DFT results

We ran r2SCAN on ordered Hf0.5Zr0.5Si0.5Ge0.5O4 (I-4) (remark: doubtful: it includes the strain energy of another functional's geometry) and found that its mixing enthalpy with respect to I-4 HfZrGe2O8 and I-4 HfZrSi2O8 is 4.554 meV per atom.